| Compound | Symmetry | Method | Remark | Energy of mixing from InGaAl2N4 and InGaAl2P4 in the Pm structure [meV/atom] |
|---|---|---|---|---|
| InGaAl2P2N2 | Pm | r²SCAN | doubtful: it includes the strain energy of another functional's geometry | 229.7 |
| InGaAl2PN3 | Pm | LDA | doubtful: it includes the strain energy of another functional's geometry | 266.3 |